| crystal | case | functional | remark | distance from F to the nearest surface Hf atom [Å] | d_max(F–Hf_surf) [Å] | perpendicular height above the outermost heavy atom of the adsorbate-free substrate [Å] |
|---|---|---|---|---|---|---|
| clean (001) face of HfO2 in the monoclinic phase | F atom (bonded to 2 Hf of the surface) of reacted MoF6 (split into F4Mo (on Hf and O) and 2 × F (on Hf)), coverage 0.95 per nm² | r2SCAN+rVV10 | the surface is metastable, as it has a lower form; other products may be lower | 2.06 | 2.20 | 0.3 |